crystal & symmetry & method & result \\
\hline
PtC₆N₄H₁₂Cl₂ & #2 & r²SCAN+rVV10 & enthalpy of formation -0.13 eV/atom \\
Ta₃VW₆ & #11 & DFT (r2SCAN) & Ta 5d partial density of states at the Fermi level per eV per Ta atom 0.33; V 3d partial density of states at the Fermi level per eV per V atom 0.54; W 5d partial density of states at the Fermi level per eV per W atom 0.41 \\
MnTi₂NbO₈ & #65 & r²SCAN+U shifted to the HSE06 gap & index of refraction for a-polarized light (589 nm) 2.36; b-axis refractive index at 589 nm 2.40; index of refraction for c-polarized light (589 nm) 2.64 \\
Na₂CaCdF₆ & #14 & DFT (r2SCAN) & me* at 7° from the ab-plane normal 0.61 m_0; electron effective mass perpendicular to that direction 0.60 m_0 \\
Cu₃(P₂O₇)₂ & #2 & DFT (r2SCAN) & net magnetic moment μ 0.05 Bohr magnetons per atom \\
Tl₆SI₂Cl₂ & #12 & r²SCAN+rVV10 & EFG tensor eigenvalue Vzz for S 4.62 ×10²¹ V/m²; (Vxx − Vyy)/Vzz at the S site 0.13; abs(CQ) for S 7.76 MHz; maximum sulfur nuclear quadrupole resonance (NQR) frequency 3.89 MHz; EFG tensor eigenvalue Vzz for I -7.91 ×10²¹ V/m²; (Vxx − Vyy)/Vzz at the I site 0.87 \\
LuSb2O4Cl & P4/mmm & r²SCAN + spin-orbit coupling & r2SCAN+SOC band gap 1.28 eV \\
Rb₂LiCuH₄ & #70 & DFT (r2SCAN) & average Bader volume of Rb 30.0 Å3; average Bader volume of Li 3.5 Å3; average Bader volume of Cu 19.1 Å3; average Bader volume of H 14.6 Å3 \\